## BiSbSeTe$_{2}$, nanosheet
PBEsol results
remark: doubtful
electron affinity: 4.47 eV

## cubic ordered Cs$_{0.5}$Rb$_{0.5}$VN$_{2}$ (F$\bar{4}$3m, No. 216)
r2SCAN results
formation energy: -0.99 eV per atom

## trigonal CsYCdBr$_{6}$(11$\bar{2}$0) surface (P312, No. 149), 10.7 Å thick film
SOGGA results
ionization energy: 6.69 eV

## CsIBr (Cm)
PET-OMAD-S (machine-learned potential) results
formation energy: -1.31 eV per atom

## monoclinic Y$_{2}$ScAlO$_{6}$ (P2$_{1}$/c, No. 14), Lu replacing Y (Lu$_\text{Y}$), site fraction 1/8
HISS results
calculated widest gap near the Fermi level: 7.289 eV
calculated gap between filled and empty levels: 7.289 eV

## monoclinic V$_{9}$Mo$_{2}$(1 1 0) surface (C2/m, No. 12), 11.9 Å thick film
HISS results
work function: 4.22 eV

## CmO2 (Fm-3m), N substituting for O, 1 in 16
PBEsol results
remark: doubtful
density of states within about 0.4 eV of the Fermi level: 0.608 states/eV per atom
spin polarisation near the Fermi level: 100 %

## Ca2AgCu4Ga3 (C222), Al substituting for Ga (5-fold site), 1 in 9
PBEsol results
density of states within about 0.4 eV of the Fermi level: 0.427 states/eV per atom

## orthorhombic Mg$_{4}$La$_{2}$PtAg(0 1 0) surface (Amm2, No. 38), 8.8 Å thick film
r²SCAN+SOC results
calculated band gap: 0.00 eV

## hexagonal Mg$_{3}$La(0001) surface (P6$_{3}$/mmc, No. 194), 7.9 Å thick film
HSE06 results
remark: doubtful: it includes the strain energy of another functional's geometry
surface energy: 0.76 J/m²

## Y2PTe (R3m)
r²SCAN+SOC results
density of states within about 0.4 eV of the Fermi level: 0.424 states/eV per atom

## Ti2V11 (R-3m), neutral Ti vacancy, 52-atom cell
r2SCAN results
density of states within about 0.4 eV of the Fermi level: 1.271 states/eV per atom

## monoclinic ordered In$_{1.5}$Al$_{0.5}$NAs (Cm, No. 8)
PET-MAD-S 1.6 (machine-learned potential) results
volume: 19.8 Å³ per atom

## monoclinic MgMnF$_{4}$ (C2/c, No. 15)
HSE06 results
formation energy: -3.26 eV per atom

## In3Ga3P2Sb3As (P1)
GW (G₀W₀@r²SCAN) results
calculated band gap: 0.51 eV

## monoclinic ordered Ga$_{0.75}$Al$_{0.125}$In$_{0.125}$Se$_{0.5}$S$_{0.5}$ (Cm, No. 8)
SOGGA results
remark: doubtful: it includes the strain energy of another functional's geometry
formation energy: -0.57 eV per atom